First-principles data

crystal & symmetry & case & functional & result \\
\hline
RbIO₃ (rubidium iodate) & R3m & (213̄1) surface & r²SCAN+rVV10 & surface energy σ 0.42 J/m^2 \\
ordered Mg₀.₂Zn₀.₈Se & P3m1 & - & AMSET without the carriers' screening of phonons (r²SCAN's bands fitted to HSE06's, with spin-orbit coupling) & polar optical phonon (POP) fraction of intrinsic electron scattering at 900 K 95 %; AMSET n-type PF_best/PF_worst at 900 K and the optimal doping for the best axis 2.9; AMSET-calculated best-axis power factor (PF) at 900 K, maximized over electron concentration 5.0 μW/(cm K²); n-type electrical conductivity from AMSET at a carrier density of 10¹⁹ cm⁻³ and T = 900 K 85 S/cm; electron mobility at n = 10¹⁹ cm⁻³ and 900 K (AMSET) 53 cm²/Vs \\
ferroelectric lithium tantalate & - & - & DD-r²SCANH with spin-orbit coupling & minimum direct energy gap less the fundamental gap with the dielectric-dependent hybrid DD-r²SCANH 0.02 eV \\
Ca₃PbSe₄ & Pmmm & - & AMSET without the carriers' screening of phonons (r²SCAN's bands fitted to HSE06's, with spin-orbit coupling) & polar optical phonon (POP) fraction of intrinsic electron scattering at 600 K 96 %; AMSET n-type PF_best/PF_worst at 600 K and the optimal doping for the best axis 64.8; AMSET-calculated best-axis power factor (PF) at 600 K, maximized over electron concentration 56.5 μW/(cm K²); n-type electrical conductivity from AMSET at a carrier density of 10¹⁹ cm⁻³ and T = 600 K 32 S/cm; electron mobility at n = 10¹⁹ cm⁻³ and 600 K (AMSET) 20 cm²/Vs \\